Computed values

Task: estimate the r2SCAN+rVV10 result for 2L-NiBr₂ (remark: this method failed a lab check: normal stiffness).
Answer: normal stiffness per unit area 47.0 GPa/nm

Task: estimate the r2SCAN+rVV10 result for 2L-YPS₄.
Answer: normal stiffness per unit area 36.2 GPa/nm, shear stiffness K_s 14.4 GPa/nm and interlayer gap d_gap (nucleus to nucleus) 1.667 angstrom

Task: estimate the r2SCAN+rVV10 result for 2L-Ta₂Pd₃Te₅.
Answer: normal stiffness per unit area 55.1 GPa/nm, shear stiffness K_s 18.3 GPa/nm and interlayer gap d_gap (nucleus to nucleus) 2.918 angstrom

Task: estimate the r2SCAN+rVV10 result for 2L-GeAs (remark: this method failed a lab check: normal stiffness).
Answer: normal stiffness per unit area 33.9 GPa/nm

Task: estimate the r2SCAN+rVV10 result for 2L-LuOI (remark: this method failed a lab check: normal stiffness).
Answer: normal stiffness per unit area 39.1 GPa/nm

Q: What does r2SCAN+rVV10 give for 2L-MoCl₃ (remark: this method failed a lab check: normal stiffness)?
A: The normal stiffness per unit area is 49.6 GPa/nm.

Q: What does r2SCAN+rVV10 give for 2L-TiGeTe?
A: The normal stiffness per unit area is 37.1 GPa/nm, the shear stiffness K_s is 34.4 GPa/nm and the interlayer gap d_gap (nucleus to nucleus) is 2.986 angstrom.

Task: estimate the r2SCAN+rVV10 result for 2L-Hf₃Se₂.
Answer: normal stiffness per unit area 63.2 GPa/nm, shear stiffness K_s 47.5 GPa/nm and interlayer gap d_gap (nucleus to nucleus) 2.719 angstrom

Q: What does r2SCAN+rVV10 give for bilayer TaRhTe4?
A: The normal stiffness per unit area is 54.8 GPa/nm, the shear stiffness K_s is 18.8 GPa/nm and the interlayer gap d_gap (nucleus to nucleus) is 2.771 angstrom.

Task: estimate the r2SCAN+rVV10 result for 2L-TaNi₂Te₂.
Answer: normal stiffness per unit area 49.2 GPa/nm, shear stiffness K_s 16.5 GPa/nm and interlayer gap d_gap (nucleus to nucleus) 3.281 angstrom

Task: estimate the r2SCAN+rVV10 result for 2L-Zr₅P₂S₄.
Answer: normal stiffness per unit area 57.5 GPa/nm, shear stiffness K_s 16.3 GPa/nm and interlayer gap d_gap (nucleus to nucleus) 2.928 angstrom

Q: What does r2SCAN+rVV10 give for 2L-SnSe (remark: this method failed a lab check: normal stiffness)?
A: The normal stiffness per unit area is 94.3 GPa/nm.